Simulation summary

CO<sub>2</sub>* → CO* + O* on Hf/N-terminated HfN(100); rev-vdW-DF2 (remark: this method missed its lab check); activation barrier relative to the adsorbed reactant 0.39 eV; transition-state energy relative to the gas-phase reactant -1.30 eV
*HCHO → *HCO + *H on CO*-precovered Ir(111), 7.8 CO* nm⁻², 1.03 nm² of surface per periodic cell; RPBE//rev-vdW-DF2 (remark: the layer rearranges into a higher form than its reference, and a lower one may exist; the saddle is mainly another motion than the bond's breaking; the reactant is unbound in this method, so this means little); activation barrier relative to the adsorbed reactant 0.22 eV
reaction Ru(C2H5)Cp(CO)2* → Ru(C2H5)Cp(CO)* + CO* on Ru(10-15) precovered with 11.8 H per nm², 1.69 nm² of surface per periodic cell; r2SCAN+rVV10//rev-vdW-DF2 (remark: the same calculation in rev-vdW-DF2 missed its lab check on clean surfaces' barriers; the saddle has no imaginary mode on a rigid slab); activation barrier relative to the adsorbed reactant 0.18 eV; transition-state energy relative to the gas-phase reactant -2.41 eV
the reaction CH3OH* → CH3* + OH* on Mo(110) precovered with 7.1 CO per nm², 1.12 nm² cell; r2SCAN+rVV10//rev-vdW-DF2 (remark: the same calculation in rev-vdW-DF2 missed its lab check on clean surfaces' barriers; a lower path, on which other bonds change too, may exist); activation barrier relative to the adsorbed reactant 1.19 eV; transition-state energy relative to the separately adsorbed products 2.72 eV; E<sub>TS</sub>(covered) − E<sub>TS</sub>(clean), both relative to the gas phase -0.27 eV
the reaction SiH3Cl* → SiH3* + Cl* on Si-terminated tetragonal MoSi2(112) precovered with 16.9 F per nm², 1.24 nm² cell; RPBE//rev-vdW-DF2 (remark: the surface itself rearranges; the layer has a lower arrangement that the search missed; may include a further rebuilding of the surface; the reactant is unbound in this method, so this means little); activation barrier relative to the adsorbed reactant 3.78 eV
SiH<sub>3</sub>OC(CH<sub>3</sub>)(CHC(CH<sub>3</sub>)(O))* → SiH<sub>3</sub>* + acac* on Pt(111), acac: acetylacetonate; r2SCAN+rVV10//rev-vdW-DF2 (remark: the same calculation in rev-vdW-DF2 missed its lab check; a lower, chelated state may have been missed; the path may rise further; it probably has a faster way to split; only an estimate, as no saddle converged; further bonds break past the saddle); activation barrier relative to the adsorbed reactant 0.03 eV
HCl* → Cl* + H* on Cl-precovered Rh(211) (5.6 Cl atoms/nm²), 1.07 nm² of surface per periodic cell; r2SCAN+rVV10//rev-vdW-DF2 (remark: the same calculation in rev-vdW-DF2 missed its lab check on clean surfaces' barriers; the slab's lower magnetic state isn't used); activation barrier relative to the adsorbed reactant 0.11 eV; transition-state energy relative to the separately adsorbed products 0.78 eV
reaction Al(N(CH3)2)(iPr-amd)* → Al(N(CH3)2)* + iPr-amd* on Al/Cu-terminated θ-CuAl2(101), iPr-amd: N,N'-diisopropylacetamidinate; r2SCAN+rVV10//rev-vdW-DF2 (remark: the same calculation in rev-vdW-DF2 missed its lab check; the saddle has no imaginary mode on a rigid slab; the surface itself rearranges; the barrier may be too low, as DFT didn't follow the whole path; DFT didn't follow the whole path); activation barrier relative to the adsorbed reactant 2.13 eV
AlH(CH<sub>3</sub>)<sub>2</sub>(ads) → AlH(CH<sub>3</sub>)(ads) + CH<sub>3</sub>(ads) on RuAl(100) (Al termination, Al precoverage 14.9 nm⁻²), 1.07 nm² of surface per periodic cell; r2SCAN+rVV10//rev-vdW-DF2 (remark: the same calculation in rev-vdW-DF2 missed its lab check on clean surfaces' barriers; the barrier may be too high, as the path starts above the reactants' lowest state; the layer is metastable; further bonds break past the saddle); activation barrier relative to the adsorbed reactant 0.39 eV; transition-state energy relative to the separately adsorbed products 0.66 eV; transition-state energy relative to the gas-phase reactant -1.33 eV; E<sub>TS</sub>(covered) − E<sub>TS</sub>(clean), both relative to the gas phase 0.10 eV
hydrogen transfer from cyclo[CH<sub>2</sub>CH<sub>2</sub>CH<sub>2</sub>CH<sub>2</sub>CH<sub>2</sub>CH]* to the mixed Si–Ti-terminated C54-TiSi<sub>2</sub>(131) surface (axes a < b < c), giving cyclo[CH<sub>2</sub>CH<sub>2</sub>CH<sub>2</sub>CH<sub>2</sub>CHCH]* + H*; RPBE//rev-vdW-DF2; activation barrier relative to the adsorbed reactant 0.91 eV
the reaction (Cp)* → cyclo[CCHCHCHCH]* + H* on Al-terminated D023-ZrAl3(110); r2SCAN+rVV10//rev-vdW-DF2 (remark: the same calculation in rev-vdW-DF2 missed its lab check); activation barrier relative to the adsorbed reactant 1.29 eV
SiCl<sub>4</sub>* → SiCl<sub>3</sub>* + Cl* on Ru/Si-terminated CsCl-type RuSi(110) with 6.2 Cl/nm² preadsorbed, 0.97 nm² of surface per periodic cell; rev-vdW-DF2 (remark: this method missed its lab check on clean surfaces' barriers; the search may have missed a lower arrangement of the layer; DFT didn't follow the whole path); activation barrier relative to the adsorbed reactant 1.60 eV; transition-state energy relative to the gas-phase reactant 1.27 eV